Computed values

Q: What does r2SCAN+U give for BaV2O14H2Se4 (space group No. 14)?
A: The magnitude of the V quadrupole coupling constant is 5.78 MHz, the highest NQR transition frequency for V is 1.24 MHz, the EFG tensor eigenvalue Vzz for H is 2.89 ×10²¹ V/m², the H-site field-gradient asymmetry parameter is 0.17, the magnitude of the H quadrupole coupling constant is 0.200 MHz and the highest NQR transition frequency for H is 0.158 MHz.

Q: What does r²SCAN give for Pd6CuGa intermetallic (space group No. 123)?
A: The magnitude of the Ga quadrupole coupling constant is 0.596 MHz and the highest NQR transition frequency for Ga is 0.298 MHz.